DFT results

Q: What does ωB97M-V/SMD//B3LYP-D4 give for the third intermediate in the aqueous cleavage of the Hf-O bond of Hf(OH)3-OAl(OH)2(H2O) (a cluster model of doped or mixed HfO2) by H2O2 (keeping its O-O bond) (3 further explicit waters, etchant at 1 mol/L, a path on which the metal first binds the new group; at this point: with the bond whole and a new group other than water on the metal)?
A: The Wiberg bond index of the Hf–O bond to the leaving group is 0.41, the intrinsic atomic orbital partial charge on the central hafnium atom is 1.71 e and the leaving O atom charge (IAO) is -0.88 e.

Q: What does r2SCAN give for a Ga atom (with a share of the trapped electrons; neighbours O at 1.91, 1.93 and 1.95 Å; nearest metal Ga at 2.45 Å; 1.14 Å from the defect) at an O vacancy holding one H (charge -1; as H on metal; the missing O was bonded to 3 Ga; nearest metals Ga at 1.1 Å, Ga at 1.6 Å, Ga at 2.5 Å, Ga at 3.1 Å and Ga at 3.4 Å) in amorphous Ga2O3 (remark: a learned potential made the glass; metals trap two of the electrons, and in HSE06 such forms are almost never as stable as charge +1)?
A: The change in atomic-sphere s occupancy Δns (same atom, with the defect minus without) is 0.12.

Task: estimate the r²SCAN+rVV10 with PBEsol's Born charges and ε∞ result for perovskite-phase LaAlO3 (epitaxial (001) film at -3% misfit strain, I4/mcm symmetry, apc ≤ bpc, single-domain state at 0 K, strain held fixed) (remark: not checked against measurements).
Answer: mean static dielectric constant ε0 23.1, static k value in the film thickness direction 30.2, static κ along the a axis 19.6, εb(0) 19.6 and total (ionic + electronic) dielectric constant in the c direction 30.2

Q: What does CCSD(T)//PBE0-D3(BJ) give for the gas-phase reaction Sn(NMe2)(OH)3 → Sn(OH)3 + NMe2 (remark: not checked against measurements)?
A: The BDE at 298 K is 260.0 kJ/mol.

Q: What does LAK on r²SCAN geometries give for an O atom (bonded to 1 Ga and 2 Zn; 2.58 Å from the defect) at interstitial H (charge -1; as H on metal; nearest metals Zn at 1.7 Å, Zn at 1.9 Å, In at 2.2 Å, Ga at 2.7 Å and Ga at 3.1 Å) in amorphous InGaZnO4 (cooled at 3 K/ps) (remark: such values missed their lab check; a learned potential made the glass; usually not the lowest form at this charge; includes a lasting rearrangement of the glass)?
A: The ¹⁷O C_Q is 4.90 MHz.

Task: estimate the r²SCAN on r²SCAN+rVV10 geometries result for an F atom (bonded to Ta, and to Ru of the surface) of intact adsorbed TaF5 on Ru(0001), with a quarter layer of O in hcp hollows (2×2) (coverage 0.99 per nm²).
Answer: net Bader charge of the fluorine atom in the ground state -0.71 e, q_Bader(F) with the core hole (hole charge included) -0.03 e and ΔN_Bader of the adsorbate (core-hole state minus ground state, overestimates charge transfer) 0.36

Q: What does r²SCAN+rVV10//rev-vdW-DF2 give for the reaction HCl* → Cl* + H* on Co/Si-terminated CoSi(100) precovered with 8.5 Cl per nm² (supercell area of 1.17 nm²) (remark: the same calculation in rev-vdW-DF2 missed its lab check on clean surfaces' barriers; the surface itself rearranges; the layer rearranges into a higher form than its reference, and a lower one may exist; the slab's lower magnetic state isn't used)?
A: The reverse activation barrier from the separately adsorbed products is 0.48 eV.

Q: What does ωB97M-V//ωB97X-D3(BJ) give for the reaction GaHI2(g) → GaHI(g) + I(g) (remark: not checked against measurements)?
A: The energy required to break the bond at T = 0 K is 2.94 eV.

Task: estimate the optB88-vdW//rev-vdW-DF2 result for atomic C adlayer on Si-terminated NbSi2(10-12) (supercell area of 1.53 nm²) (remark: not checked against measurements; the surface itself rearranges; at best metastable in rev-vdW-DF2).
Answer: E_f per adsorbate at 5.9 nm⁻² (average, referenced to CH4(g) and H2(g)) 2.06 eV and E_f per adsorbate at 8.5 nm⁻² (average, referenced to CH4(g) and H2(g)) 2.11 eV

Q: What does transition-state theory on optB88-vdW//r²SCAN+rVV10 give for the reaction C4H12NOSi* + H* → C4H13NOSi at a full inhibitor layer of bis(dimethylamino)dimethylsilane (bound by SiMe2(NMe2)2 + H* → SiC4H12N* + C2H7N; 1.8 per nm²) on amorphous Al2O3 surface with an OH density of 7.2 nm⁻² (surface cell area 1.11 nm²) (remark: r2SCAN+rVV10 missed its lab check on layers' densities and losses; one patch of a glass that a learned potential made; the slab has a lower form)?
A: The log10 of the net rate per site in s⁻¹ at 150 °C, for this reaction in the absence of competing ones is -0.9, the log10 of the net rate per site in s⁻¹ at 250 °C, for this reaction in the absence of competing ones is 3.0, the log10 of the net rate per site in s⁻¹ at 350 °C, for this reaction in the absence of competing ones is 5.6 and the log10 of the net rate per site in s⁻¹ at 450 °C, for this reaction in the absence of competing ones is 7.5.

Task: estimate the r²SCAN + transition-state theory result for oxygen vacancy (V_O) in amorphous indium zinc oxide with In:Zn = 1:5 (sample #1, 150 atoms) (remark: a learned potential made the glass; not checked against measurements; corrected for the glass's own relaxation).
Answer: activation energy of diffusion for the defect in the +2 charge state, 100–400 °C 1.05 eV and log10 of the diffusion prefactor in cm²/s (charge +2, 100 to 400 °C) -0.5

Q: What does HSE06 give for HfAu (space group P4/nmm) (r2SCAN structure)?
A: The Fermi velocity averaged over the Fermi surface is 6.89 ×10⁵ m/s.

Task: estimate the scalar-relativistic ωB97M-V result for an isolated pair of neutral Ni and W atoms (lowest electronic state found, relative to the separate atoms) (remark: not checked against measurements; lacks spin-orbit coupling, which matters here).
Answer: interaction potential at an internuclear distance of 1 Å 135.6 eV, interaction potential at an internuclear distance of 1.1 Å 80.61 eV, interaction potential at an internuclear distance of 1.2 Å 47.83 eV, interaction potential at an internuclear distance of 1.3 Å 28.23 eV, interaction potential at an internuclear distance of 1.4 Å 16.42 eV and interaction potential at an internuclear distance of 1.5 Å 9.292 eV

Task: estimate the RPBE//r²SCAN+rVV10 result for the etch step (*Ge)(*GeH)(*Si)Si(OH) + H2O(g) + H2O(g) → (*Ge)(*Si)Si(OH)2 + *GeH2 + H2O(g) (H2O breaking the Si-Ge dimer bond, with a second H2O as the proton's relay) on Si0.5Ge0.5(100), with OH on each dimer's Si and H on its Ge, on alternate sides of the row (at the Si that starts bonded to O at 1.66, Si at 2.36, Ge at 2.40 and Ge at 2.46 Å, whose 2.46 Å bond breaks, 1.22 nm² cell) (remark: r2SCAN+rVV10 missed its lab check on barriers; a higher saddle may lie on the way; one random arrangement of the alloy).
Answer: activation energy from the adsorbed state 1.36 eV, transition-state energy relative to the separated reactants 0.84 eV and energy barrier for the back reaction from the adsorbed product complex 1.49 eV

Q: What does PBEsol give for a molybdenum-on-tin substitution in tetragonal rutile tin(IV) oxide (in the q = +2 charge state)?
A: The smallest eigenvalue of the on-site force-constant matrix of Mo is 22.7 eV/Å², the on-site force constant of Mo along the intermediate principal axis is 26.1 eV/Å² and the on-site IFC of Mo (stiffest axis) is 36.8 eV/Å².

Task: estimate the r²SCAN + transition-state theory result for oxygen vacancy (V_O) in amorphous gallium zinc oxide with Ga:Zn = 1:2 (sample #7, 156 atoms) (remark: a learned potential made the glass; not checked against measurements; corrected for the glass's own relaxation).
Answer: log10 of the defect diffusion coefficient in cm²/s at 100 °C, with the Fermi level at the CBM and trapping at charge 0 -18.6, log10 of the defect diffusion coefficient in cm²/s at 200 °C, with the Fermi level at the CBM and trapping at charge 0 -14.8, log10 of the defect diffusion coefficient in cm²/s at 300 °C, with the Fermi level at the CBM and trapping at charge 0 -12.4 and log10 of the defect diffusion coefficient in cm²/s at 400 °C, with the Fermi level at the CBM and trapping at charge 0 -10.6